Calculated properties

| Formula | Symmetry | Method | Result |
|---|---|---|---|
| PbMgSSe | Pmm2 | AM05 | computed direct gap Eg,dir 0.487 eV |
| VMoSi4 | P2, #3 | PBE | average volume per atom 13 Å³/atom |